Simulation summary

formula	space group	functional	density of states within about 0.2 eV of the Fermi level [states/eV per atom]	Drude plasma energy (mean over directions) [eV]	Drude plasma energy (in the basal plane) [eV]	Drude plasma energy (along c) [eV]	resistivity times mean free path, ρλ (mean over directions) [10⁻¹⁶ Ω m²]	resistivity times mean free path, ρλ (in the basal plane) [10⁻¹⁶ Ω m²]
Sc$_{2}$Sb	P4/nmm	DFT-PBEsol	0.888	2.841	3.362	1.266	18.30	13.12